a shorted capacitor of polar (Pca21) ZrO2 (111) between Ru(0001) electrodes, 6 cation planes thick, hcp Ru strained to fit the film, abrupt single-domain model, polarization counted from cubic fluorite, with 1 O removed for each outermost cation at its top interface, polarized away from the top interface, at the interface that the polarization points toward by r²SCAN+rVV10 (remark: not checked against measurements) -> number of contacts per unit area between film O and electrode Ru atoms 6.6 per nm², shortest contact distance between film O and electrode Ru atoms 2.03 Å, average contact length d_avg from oxygen in the film to ruthenium in the electrode 2.08 Å, number of contacts per unit area between film Zr and electrode Ru atoms 30.6 per nm², shortest contact distance between film Zr and electrode Ru atoms 2.95 Å, average contact length d_avg from zirconium in the film to ruthenium in the electrode 3.34 Å